RPBE run on Si [Fd3̄m], ordered Sn-for-Si substitution (1 per 8 Si sites), Si₇Sn (P4̄3m), uncharged cell, stretched in the [111] direction with all other strains free to relax finished: true axial stress σt under 15% tensile strain = 15.0 GPa, true axial stress σt under 17.5% tensile strain = 15.3 GPa, true axial stress σt under 20% tensile strain = 14.9 GPa
r²SCAN run on AlN (aluminum nitride) [P6₃mc], ordered Si-for-Al substitution (1 per 8 Al sites), WZ structure, P3m1 Al₇SiN₈ cell, charge state q = 0, tension ∥ [0001], other σij = 0 (remark: run without spin, though a magnetic state lies lower at the highest stress) finished: true axial stress σt under 13.8% tensile strain = 30.9 GPa, true axial stress σt under 15% tensile strain = 27.1 GPa